DFT results

crystal  space group  system  theory  remark  result  lab value
wurtzite GaN with 25% Sb on the cation sublattice  -  relaxed lattice parameters and positions (zero stress), one Ga36Sb12N48 SQS, no configurational averaging  r2SCAN+rVV10  not checked against measurements  a-axis lattice constant 3.311 Å; lattice parameter c 5.298 Å  -
HfO2:Nd (Pca2₁, 6.25% cation-site substitution, 1.56% of O sites vacant for charge balance)  -  (111) film, biaxial strain ε = -2%, one quasi-random cation arrangement in a Hf30Nd2O63 cell  LDA  not checked against measurements  a-axis lattice constant 5.159 Å; lattice constant b 4.977 Å; lattice parameter c 5.026 Å  -
HfO2:Sc (Pca2₁, 6.25% cation-site substitution, 1.56% of O sites vacant for charge balance)  -  (001) film, biaxial strain ε = -2%, one quasi-random cation arrangement in a Hf30Sc2O63 cell  r2SCAN+rVV10  not checked against measurements  a-axis lattice constant 5.120 Å; lattice constant b 4.918 Å; lattice parameter c 5.122 Å  -
rock salt GaN with Ca on 4.17% of the cation sites and Ti on 4.17% of the cation sites  -  stress-free, one quasi-random Ga44Ca2Ti2N48 cell  LDA  not checked against measurements  a-axis lattice constant 4.213 Å  -
ZrO2:La (Pca2₁, 6.25% cation-site substitution, 1.56% of O sites vacant for charge balance)  -  (111) film, biaxial strain ε = -1%, one quasi-random cation arrangement in a Zr30La2O63 cell  PBEsol  not checked against measurements  a-axis lattice constant 5.258 Å; lattice constant b 5.060 Å; lattice parameter c 5.110 Å  -
perovskite BaTiO3  -  (001) film at -3% biaxial strain, space group P4mm, pseudocubic axes a ≤ b  PBEsol  not checked against measurements  a-axis lattice constant 3.870 Å; lattice parameter b 3.870 Å; c 4.191 Å; formula-unit volume 62.78 Å^3; mean bridging-anion bond angle between neighbouring octahedra 171.8 °  -
zinc-blende aluminium phosphide  -  -  HSE06 (as a correction to r2SCAN forces)  -  cell parameter a 5.470 Å  a = 5.451 Å (sphalerite, 298 K)
Ga-doped layered hexagonal AlN (16.7% of cation sites, layers held flat)  -  relaxed lattice parameters and positions (zero stress), one Al40Ga8N48 SQS, no configurational averaging  r2SCAN+rVV10  -  a-axis lattice constant 3.293 Å; lattice parameter c 4.221 Å  -
wurtzite GaN with 50% Sc on the cation sublattice  -  (0001) film, biaxial strain ε = +2%, one quasi-random cation arrangement in a Ga24Sc24N48 cell  PBEsol  not checked against measurements  a-axis lattice constant 3.448 Å; lattice parameter c 4.891 Å  -
Er-doped layered hexagonal GaN (50% of cation sites, layers held flat)  -  relaxed lattice parameters and positions (zero stress), one Ga24Er24N48 SQS, no configurational averaging  r2SCAN+rVV10  not checked against measurements  a-axis lattice constant 3.644 Å; lattice parameter c 4.788 Å  -
Li-Si co-doped wurtzite AlN with 4.17% Li and 8.33% Si on the cation sites  -  relaxed lattice parameters and positions (zero stress), one Al42Si4Li2N48 SQS, no configurational averaging  HSE06  not checked against measurements  a-axis lattice constant 3.096 Å; lattice parameter c 4.949 Å  -
GaN in the flat-layer P6_3/mmc-type hexagonal structure (planarity imposed), with Mg on 4.17% and Si on 4.17% of cation sites  -  relaxed lattice parameters and positions (zero stress), one Ga44Mg2Si2N48 SQS, no configurational averaging  PBEsol  not checked against measurements  a-axis lattice constant 3.309 Å; lattice parameter c 4.674 Å  -
Ti3SiC2  P63/mmc  -  PBEsol  -  cell parameter a 3.0419 Å; c 17.5829 Å  a = 3.066, c = 17.63 Å (powder X-ray diffraction)
HfO2:La (Pca2₁, 12.5% cation-site substitution, 3.12% of O sites vacant for charge balance)  -  relaxed lattice parameters and positions (zero stress), one Hf28La4O62 SQS, no configurational averaging  r2SCAN+rVV10  not checked against measurements  a-axis lattice constant 5.269 Å; lattice constant b 5.094 Å; lattice parameter c 5.146 Å  -
B-doped layered hexagonal AlN (4.17% of cation sites, layers held flat)  -  epitaxially strained to the (0001) plane of the wurtzite phase at +3% biaxial strain, single Al46B2N48 SQS  r2SCAN+rVV10  not checked against measurements  a-axis lattice constant 3.175 Å; lattice parameter c 4.308 Å  -
polar orthorhombic (Pca21) HfO2 with Gd on 6.25% of the cation sites, Sc on 6.25% of the cation sites and compensating vacancies on 3.12% of the O sites  -  stress-free, one quasi-random Hf28Gd2Sc2O62 cell  LDA  not checked against measurements  a-axis lattice constant 5.186 Å; lattice constant b 4.994 Å; lattice parameter c 5.043 Å  -